DFT results

180° ferroelectric domain wall parallel to (010) in the polar orthorhombic (Pca2_1) phase of ZrO$_{2}$, tetragonal pattern retained, half-cell shift of the polar layers, ε$_{a}$ = -3% and ε$_{b}$ = 0% normal to the polar axis
functional: r2SCAN+rVV10
remark: not checked against measurements
wall energy: 236.8 mJ/m²
barrier for the whole wall to move one step (with oxygen staying in its cation tetrahedron): 27.5 mJ/m²
change in polarization across the wall (with oxygen staying in its cation tetrahedron): 115.8 μC/cm²
expansion across the wall: 3 pm

180° ferroelectric domain wall parallel to (100) in the polar orthorhombic (Pca2_1) phase of HfO$_{2}$, with the tetragonal pattern reversed and the polar layers in register
functional: LDA on r2SCAN+rVV10 geometries
remark: not checked against measurements
wall energy: 258.6 mJ/m²
barrier for the whole wall to move one step (with oxygen crossing the cation plane): 39.6 mJ/m²

the 180° domain wall on (100) in polar orthorhombic (Pca21) Hf0.5Zr0.5O2, with the tetragonal pattern kept and the polar layers shifted by half a cell, cations ordered in planes that alternate along c, at -3% biaxial strain across the polar axis
functional: PBEsol
remark: not checked against measurements
wall energy: 495.7 mJ/m²
barrier for the whole wall to move one step (with oxygen staying in its cation tetrahedron): 10.7 mJ/m²
change in polarization across the wall (with oxygen staying in its cation tetrahedron): 127.9 μC/cm²

the 180° domain wall on (31-40) in wurtzite ZnO, an IDB* with a kink every 3½ cells, whose step moves those kinks
functional: r2SCAN+rVV10
remark: not checked against measurements
wall energy: 204.5 mJ/m²
barrier for the whole wall to move one step: 65.0 mJ/m²
field that removes the barrier for the whole wall to move at 0 K: 17 MV/cm
change in polarization across the wall: 170.3 μC/cm²

the 180° domain wall on (21-30) in wurtzite AlN, an IDB* with a kink every 2½ cells, whose step moves those kinks
functional: LDA on r2SCAN+rVV10 geometries
remark: not checked against measurements
wall energy: 302.8 mJ/m²
barrier for the whole wall to move one step: 193.2 mJ/m²